Calculated properties

YbAu2 [I4/mmm], (110) surface, 5.2 Å film
functional: r2SCAN+D4
remark: doubtful: it includes the strain energy of another functional's geometry
surface energy: 0.9 J/m²

Ag2Au6Sn [Imm2]
functional: HSE06
volume: 18 Å³ per atom

ordered Mg<sub>0.2</sub>Cd<sub>0.8</sub>O [No. 139], (001) slab, 11.5 Å thin film
functional: LDA
density of states within about 0.2 eV of the Fermi level: 0.216 states/eV per atom

ScHf2Ga9 [P4/mmm], neutral Sc interstitial, 48-atom cell
functional: r2SCAN
density of states within about 0.4 eV of the Fermi level: 0.340 states/eV per atom

La<sub>4</sub>GeBiTe<sub>2</sub> [No. 10], Sr dopant on a La site (SrLa) (next to 1 Bi, 2 Ge and 3 Te), 1 in every 16 substituted
functional: PBEsol
density of states within about 0.4 eV of the Fermi level: 0.321 states/eV per atom

RbKPdBr<sub>4</sub> [No. 47]
functional: HSE06
remark: doubtful
calculated widest gap near the Fermi level: 2.633 eV

Sc<sub>3</sub>Cu<sub>3</sub>SiGe<sub>2</sub> [No. 189]
functional: vdW-DF3-opt2
density of states within about 0.2 eV of the Fermi level: 0.186 states/eV per atom

MgZnTe2 [I-42d], (110) surface, 6.7 Å film
functional: r2SCAN
surface energy: 0.4 J/m²

Mg<sub>4</sub>ScRh<sub>5</sub> [No. 123], (110) slab, 4.4 Å thin film
functional: HSE06
remark: doubtful: it includes the strain energy of another functional's geometry
surface energy: 1.7 J/m²

AgCu<sub>2</sub>Sn<sub>4</sub> [No. 166]
functional: PBEsol
bulk modulus: 79 GPa

W<sub>3</sub>Mo<sub>2</sub>Ni [No. 38], (010) slab, 9.7 Å thin film
functional: HISS
work function: 4.2 eV

Ir<sub>3</sub>Rh [No. 139], (100) slab, 5.7 Å thin film
functional: BEEF-vdW
remark: doubtful: it includes the strain energy of another functional's geometry
surface energy: 2.8 J/m²

Ba4Mg4Bi2SbAsH4 [Pm]
functional: r2SCAN
hole mass (harmonic mean over directions): 0.438 m_e
shear modulus (Hill average): 22.97 GPa
Young's modulus (Hill average): 56.00 GPa
energy of mixing from Ba2Mg2BiSbH2 and Ba2Mg2BiAsH2 in the P21/m structure: 2.439 meV/atom
Poisson's ratio (Hill average): 0.219
longitudinal speed of sound in a polycrystal: 3.528 km/s

germania (GeO<sub>2</sub>) [No. 62], (001) slab, 12.2 Å thin film
functional: HSE06
surface energy: 1.6 J/m²

Hf<sub>4</sub>Ti<sub>3</sub>N<sub>7</sub> [No. 160]
functional: HSE06
energy of formation: -1.8 eV per atom

Ga<sub>5</sub>Al<sub>2</sub>As<sub>6</sub>Sb [No. 8]
functional: HSE12
calculated widest gap near the Fermi level: 0.907 eV
calculated gap between filled and empty levels: 0.907 eV

SrCaAuAg [No. 216], (110) slab, 5.2 Å thin film
functional: WC
remark: doubtful
density of states within about 0.2 eV of the Fermi level: 0.704 states/eV per atom

NiCr2TiO6 [R3]
functional: PBEsol+DMFT
largest lasting moment of a d shell in the paramagnet: 2.910 μB
largest instantaneous moment of a d shell: 3.056 μB

Y4As3Sb [Cmmm], Ge substituting for Sb, 1 in 4
functional: LDA
density of states within about 0.4 eV of the Fermi level: 0.223 states/eV per atom

CaNi<sub>2</sub>Ga [No. 194], neutral Ni vacancy (VNi), 32 atoms per supercell, pure elements as reference
functional: HSE06
remark: doubtful: it includes the strain energy of another functional's geometry
defect formation energy: 0.7 eV

NaSO<sub>2</sub> [No. 13], (001) slab, 5.8 Å thin film
functional: LDA
calculated band gap: 2.7 eV

CuInBrI<sub>3</sub> [No. 1], Ga dopant on an In site (GaIn), 1 in every 5 substituted
functional: LDA
remark: doubtful: it includes the strain energy of another functional's geometry
substitution energy: -0.1 eV

MgCoO<sub>3</sub> [No. 148]
functional: WC
remark: doubtful: it includes the strain energy of another functional's geometry
energy of formation: -1.8 eV per atom

MnSn [No. 191], (10-10) slab, 16.9 Å thin film
functional: HISS
net moment: 2.0 μB per atom